Computed values

Calculations on the etch step (*Si)2SiCl2 + Cl2(g) → (*Si)SiCl3 + *SiCl (Cl2 breaking the Si-Si back bond; once the site has reacted with 1 Cl2) on Si0.5Ge0.5(100)-2×1 with one Cl saturating the dangling bond of each dimer atom (scission of the 2.33 Å bond at the Si center initially coordinated by Cl (2.04 Å), Cl (2.06 Å), Si (2.33 Å) and Si (2.33 Å), 1.22 nm² cell) with r2SCAN+rVV10 (remark: includes the strain of a crowded layer; one random arrangement of the alloy) yield a Si-Cl bond length of the shorter new bond in the product structure of 2.05 Å and a longer new Si-Cl bond, product-state length of 2.10 Å.